Within r2SCAN meta-GGA, TaFePt6 (#123) is found to have a G-modulus of 96 GPa and a Young's modulus of 255 GPa.

Within r2SCAN+rVV10, Hg2BeTe3 (#9) is found to have a G-modulus of 20 GPa and a Young's modulus of 52 GPa.

Within r2SCAN meta-GGA, Cu3Mn3Te8 (#166) is found to have a G-modulus of 15 GPa and a Young's modulus of 42 GPa.

Hf3O (#167) was studied in r2SCAN meta-GGA, where its G-modulus equals 85 GPa and its Young's modulus equals 217 GPa.